First-principles data

[r2SCAN+rVV10] K6OCl4 (R-3c): electron density of states mass = 0.47 m_e, effective density of conduction states at 300 K = 8e+18 per cm³, distance to the next conduction band = 1.46 eV, hole mass = 21 m_e, hole density of states mass = 16 m_e, effective density of valence states at 300 K = 1.6e+21 per cm³
[r²SCAN] lead scandium sulfide PbSc2S4 (Pnma): electron density of states mass = 1.4 m_e, effective density of conduction states at 300 K = 4.2e+19 per cm³, distance to the next conduction band = 0.00 eV, hole mass = 0.96 m_e, hole density of states mass = 2.0 m_e, effective density of valence states at 300 K = 7.1e+19 per cm³